crystal, case, theory, remark, quadrupole coupling constant C_Q of ¹¹⁵In [MHz]
low-density a-InGaZnO4 (ρ = 5.24 g/cm³), "In atom (bonded to 6 O at 2.09 to 2.33 Å), non-defective cell, melt-quench realization 6", LAK on r2SCAN geometries, "such values missed their lab check, which had only other elements; a learned potential made the glass", -190